HISS+SOC gives PdTeO₃ (P2₁/m) a calculated band gap of 2.98 eV.
DFT-HSE06 predicts that the (110) surface plane of LaZrTe₃ (C2/m) (7.8 Å film) has a calculated band gap of 0.44 eV.